First-principles data

- MoSe2, free-standing 2D crystal, 2L, parallel, top-layer Se over bottom-layer Mo: PBE+D3(BJ) calculated E_g (direct) 1.469 eV
- ZrSSe, free-standing 2D crystal, bilayer, parallel stacking, Se over Se: HSE06 calculated E_g (direct) 1.954 eV
- TiSe2, free-standing 2D crystal, bilayer, 180° twist, Se on top of Se: HSE06 calculated E_g (direct) 1.670 eV
- SbGaSe2S, free-standing 2D crystal: PBE+D3 calculated E_g (direct) 1.257 eV
- CdBr2, sheet: HSE06 calculated E_g (direct) 4.515 eV
- WSTe, free-standing 2D crystal, bilayer, 180° twist, S on top of W: r2SCAN+rVV10 (remark: doubtful: the gap is so narrow that the bands may be crossed or inverted) calculated E_g (direct) 0.560 eV
- HfSSe, sheet, two layers, turned 180°, S over S: PBE+D3(BJ) calculated E_g (direct) 1.562 eV
- PbSe, sheet, two layers, parallel, Pb over Se: LDA calculated E_g (direct) 0.647 eV
- InTe, sheet, two layers, turned 180°, Te over Te: r2SCAN+D4 calculated E_g (direct) 1.642 eV
- GaSe, free-standing 2D crystal, two monolayers stacked with a 180° twist, selenium over hollow sites: HSE06 calculated E_g (direct) 2.347 eV
- BSb, free-standing 2D crystal, 2L, parallel, top-layer Sb over bottom-layer B: LDA calculated E_g (direct) 0.406 eV
- MoTe2, free-standing 2D crystal: LDA+SOC calculated E_g (direct) 1.057 eV
- WSeTe, sheet, two layers, parallel, Se over a hollow: HSE03 calculated E_g (direct) 0.948 eV
- PtSSe, sheet: HSE06 calculated E_g (direct) 2.449 eV
- CdCl2, free-standing 2D crystal, 2L, parallel, top-layer Cl over bottom-layer Cd: HSE06 calculated E_g (direct) 5.175 eV
- GaS, sheet, two layers, turned 180°, S over S: MS2 calculated E_g (direct) 2.867 eV
- BiSbSTe2, free-standing 2D crystal, bilayer, parallel stacking, Te over Te: r2SCAN+D4 calculated E_g (direct) 1.025 eV
- InGaTe2, sheet, two layers, parallel, Te over Te: PBE0+D3(BJ)-ATM calculated E_g (direct) 2.523 eV
- PbSb2Te4, free-standing 2D crystal, bilayer, parallel stacking, Te above subsurface Te: HSEsol calculated E_g (direct) 0.614 eV
- Si3H, sheet, two layers, parallel, H over Si: PBE0@PBE calculated E_g (direct) 2.740 eV
- Bi2Te3, free-standing 2D crystal, bilayer, 180° twist, Te on top of Bi: LDA calculated E_g (direct) 0.633 eV
- MoSTe, sheet: r2SCAN+rVV10 calculated E_g (direct) 1.524 eV
- ordered In0.5Ga0.5S0.5Se0.5, free-standing 2D crystal, bilayer, 180° twist, Se on top of Ga: PBE+D3(BJ) calculated E_g (direct) 1.212 eV
- MoSSe, free-standing 2D crystal, 2L, parallel, top-layer Se over bottom-layer Mo: LDA calculated E_g (direct) 0.989 eV